Y-Zn-Al-Ga compound Y6Zn3AlGa2 (Immm, No. 71), +3.6% uniaxial strain along [001]; DFT-r2SCAN; cell volume per atom: 23.3 Å³/atom